First-principles data

Ni(CH3CH(CH3)NCHCHNC(CH3)CH3)(iPr-dad) adsorbed on Ni/Si-terminated NiSi(010) (axes b < a < c), iPr-dad: 1,4-diisopropyl-1,4-diazabutadiene / rev-vdW-DF2 (remark: some starts fell apart, so it may be short-lived) / shortest adsorbate-to-substrate Ni–Si bond distance: 2.28 angstrom / d_min(Ni_ads-Ni_surf): 2.57 angstrom / shortest adsorbate-to-substrate C–Ni bond distance: 2.14 angstrom / shortest adsorbate-to-substrate C–Si bond distance: 1.98 angstrom / shortest adsorbate-to-substrate N–Si bond distance: 1.82 angstrom / shortest adsorbate-to-substrate N–Ni bond distance: 2.01 angstrom